- amorphous SiO2 with 4.1 OH per 100 Å² of surface, reaction O-H* + MoO2Cl2 → O-MoO2Cl* + HCl at a full inhibitor layer of methanesulfonic acid (bound by MeSO3H + OH* → CH3SO3* + H2O; 3.4 per nm²), 1.45 nm² supercell: rev-vdW-DF2//r²SCAN+rVV10 (remark: not checked against measurements; one patch of a glass that a learned potential made; the slab has a lower form) TS energy relative to separated reactants 1.58 eV, ΔE‡ (from the adsorbed state) 2.03 eV, final-state energy with products adsorbed, relative to reactants at infinite separation 0.43 eV, ΔE_rxn (separated reactants → separated products) 0.76 eV
- amorphous Al2O3 with 7.2 OH per nm², reaction O-[C3H9Si]* + GaCl3 → O-GaCl2* + [C3H9Si]Cl at a full inhibitor layer of (dimethylamino)trimethylsilane (bound by SiMe3(NMe2) + H* → SiC3H9* + C2H7N; 2.7 per nm²), less one molecule per cell,, 1.11 nm² cell: HSE06-D3(BJ)//r²SCAN+rVV10 (remark: not checked against measurements; one patch of a glass that a learned potential made; the slab has a lower form) TS energy relative to separated reactants -0.20 eV, ΔE‡ (from the adsorbed state) 2.07 eV, final-state energy with products adsorbed, relative to reactants at infinite separation -0.47 eV, ΔE_rxn (separated reactants → separated products) -0.14 eV
- bare W(110) slab, reaction Mo(NMe2)4 → Mo(NMe2)3* + NMe2* (Mo(NMe2)4 = tetrakis(dimethylamido)molybdenum) at a full inhibitor layer of butanethiol (bound by BuSH → C4H9* + S* + ½ H2; 2.7 per nm²), less one molecule per cell,, 1.48 nm² supercell: r²SCAN+rVV10 (remark: not checked against measurements; the inhibitors move aside, over an unknown barrier; the top may be a constrained point on the way into the layer) TS energy relative to separated reactants -0.20 eV, transition-state destabilization by the inhibitor (positive if raised), inhibited minus uninhibited surface at their respective best sites 4.61 eV
- amorphous Si3N4 surface with 4.3 NH2 nm⁻² and 4.3 NH nm⁻², reaction Mo(CO)6 → MoC6O6(NH2)* (in which the surface's Si-N bond parts, with what it took from the surface in brackets) at a full inhibitor layer of butylamine (bound by BuNH2 → C4H11N*; 1.7 per nm²), less one molecule per cell,, 1.16 nm² supercell: rev-vdW-DF2//r²SCAN+rVV10 (remark: not checked against measurements; its edge-sharing tetrahedra may be unusually reactive; one patch of a glass that a learned potential made; the slab has a lower form) TS energy relative to separated reactants 0.63 eV, ΔE‡ (from the adsorbed state) 1.11 eV, transition-state destabilization by the inhibitor (positive if raised), inhibited minus uninhibited surface at their respective best sites -0.41 eV, final-state energy with products adsorbed, relative to reactants at infinite separation -0.67 eV